Simulation summary

When Rb2BeO2 (#139) (using the K2BeO2 cell parameters) is calculated with GW (G0W0 from HSE06), the calculated minimum direct band gap is 5.642 eV.

We ran MS2 on MgZrPdCu (#216) and found that its V/N is 16.6 Å³ per atom.

When LiZnNO4 (#82) is calculated with HSE, the E_f is -0.91 eV per atom.

When potassium lithium tungstate (KLiWO4) (#82) is calculated with vdW-DF3-opt2, the V/N is 16.7 Å³ per atom.

When MgZnPbSnS4 (#10) (+2.4% uniaxial strain parallel to [010]) is calculated with r²SCAN, the calculated band-gap energy is 0.18 eV.

When Pb2Se3S (R-3m) is calculated with rSCAN (remark: doubtful: it includes the strain energy of another functional's geometry), the energy of mixing ΔE_mix (reference states: PbS2 and PbSe2, both in space group Fd-3m) is 0.859 meV/atom.

We ran PET-OMAD-S (machine-learned potential) on LaPt2Ge2 (#139) (using the LaFe2Ge2 cell parameters) and found that its lowest optical phonon frequency at Γ (imaginary shown as negative) is 90.44 cm-1.

We ran GGA-PBEsol on MgZnSe2 (#166) (biaxially strained by +1% in the (0001) plane) and found that its strain perpendicular to the (0001) plane is -0.640 %.